DFT results

Compound & Symmetry & Case & Functional & Remark & Result \\
\hline
Ti$_{4}$GaN$_{2}$S & P$\bar{6}$m2 & - & MACE-MPA-0 (machine-learned potential) & - & elastic constant C$_{44}$ 118.6 GPa; Poisson's ratio (Voigt–Reuss–Hill average) 0.235; polycrystalline P-wave velocity 7.713 km/s; transverse acoustic velocity v$_{T}$ in polycrystalline form 4.540 km/s; θ$_{D}$ from the mean sound velocity 643.1 K \\
LiCa$_{2}$AsO & P4/mmm & - & DFT-PBEsol & - & electron effective mass 0.15 m_0 \\
WMoIrRu & Pmmm & - & rev-vdW-DF2 & - & computed E$_{g}$ 0.00 eV \\
CsCl-type IrGa & - & - & DFT-r2SCAN & - & computed E$_{g}$ 0.00 eV \\
Sn$_{3}$SiGe$_{4}$ & Amm2 & (100) in-plane biaxial strain of -0.5% & DFT-HSE06 & - & V/N 26.7 Å^3/atom \\
NiAgCu3 & Imm2 & - & MS1 & - & density of electronic states g(E) within roughly 0.2 eV on either side of the Fermi level 0.454 states/eV per atom \\
Zn$_{2}$Sn$_{2}$GeO$_{8}$ & C2 & - & rigid-ion Morse (force field) & doubtful: the cell and its end members may not have kept one structure & energy relative to the composition-weighted average of Zn$_{2}$Ge$_{3}$O$_{8}$ and Zn$_{2}$Sn$_{3}$O$_{8}$ in their C2/m forms 19.23 meV/atom \\
LiYPdSi & F$\bar{4}$3m & - & DFT (LDA) & - & lowest zone-centre optic mode frequency (negative when imaginary) 165.4 1/cm \\
Sc2SeS & P63/mmc & - & r2SCAN-L & - & V/N 18.9 Å^3/atom \\
HgGa4Sb4Te & R3m & +1% uniaxial strain along [11-20] & B3PW91 & - & computed E$_{g}$^dir 0.623 eV \\
Ce$_{2}$O$_{2}$Se & P$\bar{3}$m1 & lattice fixed to that of Ce$_{2}$O$_{2}$S & DFT-r2SCAN & doubtful: the cell isn't fully relaxed & density of electronic states g(E) within roughly 0.2 eV on either side of the Fermi level 0.965 states/eV per atom; spin polarisation of the electronic states near the Fermi level 99.51 %; maximum local spin moment 0.898 Bohr magnetons \\
defect zinc-blende Si$_{3}$P$_{4}$ & - & (110) in-plane biaxial strain of -1.5% & PBEsol on HSE06 bands with spin–orbit coupling & doubtful & direction-averaged μ$_{e}$ at 300 K 335.5 cm² V⁻¹ s⁻¹; electron mobility μ$_{n}$ (avg. in strained plane, T = 300 K) 195.9 cm² V⁻¹ s⁻¹ \\
TiS2 & P63mc & - & DFT (LDA) & without LO-TO splitting & maximum zone-center phonon frequency (no LO-TO splitting) 405 1/cm \\
Mg2Cd3Te5 & I-4m2 & +1.6% uniaxial strain along [100] & DFT-r2SCAN & - & lowest zone-centre optic mode frequency (negative when imaginary) 30.65 1/cm; orientationally averaged electronic relative permittivity ε$_{r}$,∞ 6.325; mean long-wavelength refractive index 2.515 \\
orthorhombic InGeGaSe3 & Fmm2 & - & DFT-PBEsol & - & computed E$_{g}$ 0.00 eV \\
In$_{6}$Sb$_{3}$Te$_{2}$Se & C2/m & - & r2SCAN+SOC & - & density of electronic states g(E) within roughly 0.4 eV on either side of the Fermi level 0.340 states/eV per atom \\